{"compound": "C11b NbSi2", "space_group": "I4/mmm, No. 139", "system": "(110) surface", "method": "DFT (r2SCAN)", "WF [eV]": 3.89, "experimental value": "NbSi2 (P6222): work function = 4.2 eV"}